When Ga2Mg2Te5 (#164) is calculated with optB86b-vdW, the crystal density is 5.07 g cm⁻³ and the formation energy with respect to competing phases is 18 meV/atom.
We ran r²SCAN on Ga4Co5Mn (#166) and found that its E_form is -0.21 eV per atom.
We ran HSE06 on Ni5O6 (C2/m) and found that its calculated bandgap energy is 1.91 eV.
When a (131)-oriented SnSc4S2 surface (#63) is calculated with r²SCAN, the surface energy γ is 1.02 J m⁻².
We ran HSE06+D3 on chalcopyrite ZnSiAs2 and found that its net spin moment is 0.00 μ_B/atom.
When Cs3OI (#194) is calculated with r²SCAN, the bulk modulus B0 is 10 GPa.
We ran HSE06 on Fe3Si2O8 (#14) and found that its largest site-resolved magnetic moment is 4.02 μB, its μ_0M_s is 0.00 T and its FM stabilisation energy against the most favourable competing order is -65 meV per magnetic atom.
When a (100)-oriented α-SnS surface (#62) is calculated with r2SCAN+rVV10, the surface energy γ is 0.27 J m⁻².
When Ti8BiO7 (#65) is calculated with r²SCAN (remark: the magnetic order is undecided), the net spin moment is 0.00 μ_B/atom.
We ran r²SCAN on the (10-12) surface of Ti3Nb2Ge3 (P63/mcm) and found that its surface energy γ is 1.89 J m⁻².
We ran the RPA on the spins' coupling (on r2SCAN+U's orbitals) on NiDy2BaO5 (#71) and found that its RPA energy difference ΔE = E(AFM) − E(FM) is -57 meV per magnetic atom and its J_RPA for the M–X–M superexchange path is -28.7 meV.
We ran r2SCAN+rVV10 on InSb3Se6 (#11) and found that its crystal density is 5.75 g cm⁻³, its formation energy with respect to competing phases is 12 meV/atom and its cohesive energy is 3.10 eV per atom.
When a (100)-oriented Ni4Ti3As4 surface (#71) is calculated with r²SCAN, the workfunction is 4.44 eV.
When Al2Cu4Ce (#139) is calculated with r²SCAN, the volume is 15.2 Å^3/atom.
When a (11-20)-oriented K3B6O10Br surface (#160) is calculated with r2SCAN+rVV10, the surface energy γ is 0.79 J m⁻².
When TaN (#189) is calculated with r²SCAN, the crystal density is 14.25 g cm⁻³, the formation energy with respect to competing phases is -107 meV/atom, the cohesive energy is 7.69 eV per atom and the electronic density of states at the Fermi level N(EF) is 0.08 per eV per atom. As measured, it has a density of 13800 kg/m³ (ε, hexagonal) and a cohesive energy of 7.8 eV per atom (hexagonal, atomization enthalpy at 298 K, thermochemical cycle).